{"compound": "bare (101̄0)-oriented GaN surface", "system": "ordered monolayer of the carboxylic acid C13H23F3O2 (R-COOH → RCOO* + H*, R = 12,12,12-trifluorododecyl, H* on a surface anion)", "method": "BEEF-vdW on rev-vdW-DF2 geometries", "remark": "not checked against measurements; a small difference, which magnifies errors", "energy change per molecule added on taking the packing density from 2.43 to 3.04 per nm² (negative if energy is released) [eV]": -4.3, "energy change per molecule added on taking the packing density from 3.04 to 4.06 per nm² (negative if energy is released) [eV]": -2.9}
{"compound": "clean wurtzite ZnO(101̄0)", "system": "ordered monolayer of the thiol C6H5F9S (R-SH → RS* + H*, R = 1H,1H,2H,2H-perfluorohexyl, H* on a surface anion)", "method": "optB88-vdW on rev-vdW-DF2 geometries", "remark": "not checked against measurements; a small difference, which magnifies errors", "energy change per molecule added on taking the packing density from 1.99 to 2.39 per nm² (negative if energy is released) [eV]": -2.0, "energy change per molecule added on taking the packing density from 2.39 to 2.98 per nm² (negative if energy is released) [eV]": -2.5}
{"compound": "bare Rh(111) surface", "system": "ordered monolayer of the sulfonic acid C18H38O3S (R-SO3H → RSO3* + ½ H2, R = octadecyl)", "method": "rev-vdW-DF2", "remark": "not checked against measurements; a small difference, which magnifies errors", "energy change per molecule added on taking the packing density from 3.22 to 4.02 per nm² (negative if energy is released) [eV]": -3.0, "energy change per molecule added on taking the packing density from 4.02 to 4.60 per nm² (negative if energy is released) [eV]": -2.6}
{"compound": "bare hexagonal La2O3(0001)", "system": "ordered monolayer of the carboxylic acid C7H6O2 (R-COOH → RCOO* + H*, R = phenyl, H* on a surface anion)", "method": "r2SCAN+rVV10 on rev-vdW-DF2 geometries", "remark": "not checked against measurements; a small difference, which magnifies errors; at one density or more, includes a rearrangement of the surface", "energy change per molecule added on taking the packing density from 2.99 to 3.74 per nm² (negative if energy is released) [eV]": -2.3, "energy change per molecule added on taking the packing density from 3.74 to 4.99 per nm² (negative if energy is released) [eV]": -2.6}
{"compound": "bare GeO₂(110) in the rutile structure", "system": "ordered monolayer of the thiol C18H38S (R-SH → RS* + H*, R = octadecyl, H* on a surface anion)", "method": "rev-vdW-DF2", "remark": "not checked against measurements; sensitive to the slab's thickness; a small difference, which magnifies errors; at one density or more, not every molecule is bonded to the surface; at one density or more, protons moved, so the layer isn't quite the equation's product", "energy change per molecule added on taking the packing density from 3.74 to 4.20 per nm² (negative if energy is released) [eV]": -1.1}
{"compound": "bare TiO₂(110) in the rutile structure", "system": "ordered monolayer of the sulfonic acid C12H26O3S (R-SO3H → RSO3* + H*, R = dodecyl, H* on a surface anion)", "method": "BEEF-vdW on rev-vdW-DF2 geometries", "remark": "not checked against measurements; sensitive to the slab's thickness; a small difference, which magnifies errors; at one density or more, not every molecule is bonded to the surface; at one density or more, protons moved, so the layer isn't quite the equation's product", "energy change per molecule added on taking the packing density from 3.49 to 5.23 per nm² (negative if energy is released) [eV]": -0.8}
{"compound": "bare (010) facet of the β polymorph of Ga₂O₃", "system": "ordered monolayer of C6H6O (R-OH → RO* + H*, R = phenyl, H* on a surface anion)", "method": "optB88-vdW on rev-vdW-DF2 geometries", "remark": "not checked against measurements; the uncoated surface has a lower, rebuilt form; a small difference, which magnifies errors; at one density or more, includes a rearrangement of the surface", "energy change per molecule added on taking the packing density from 1.46 to 2.91 per nm² (negative if energy is released) [eV]": -2.1}
{"compound": "bare Ta(110) surface", "system": "ordered monolayer of the carboxylic acid C12H24O3 (R-COOH → RCOO* + ½ H2, R = 11-hydroxyundecyl)", "method": "r2SCAN+rVV10 on rev-vdW-DF2 geometries", "remark": "not checked against measurements; a small difference, which magnifies errors; at one density or more, a carboxylate has bent over, and binds through its carbon too", "energy change per molecule added on taking the packing density from 3.72 to 4.35 per nm² (negative if energy is released) [eV]": -3.4, "energy change per molecule added on taking the packing density from 4.35 to 5.21 per nm² (negative if energy is released) [eV]": -3.5}